DFT results

We ran DFT-r2SCAN on BiInPd [P63mc] and found that its density of states within about 0.2 eV of the Fermi level is 0.477 states/eV per atom.
When CrSiY [P4/nmm] is calculated with DFT (LDA) (remark: not the ground state; doubtful), the density of states within about 0.2 eV of the Fermi level is 1.239 states/eV per atom.